Computed values

AlSb [F4̄3m] by PET-OMat, harmonic, on a structure that the potential relaxed and DFT didn't => TO(Γ) frequency 304 cm-1; vs experimental value: zone-centre TO phonon = 318.8 cm⁻¹ (Raman)
cubic Cu₃N by OFR2 (remark: the highest polar mode's) => TO(Γ) frequency 664 cm-1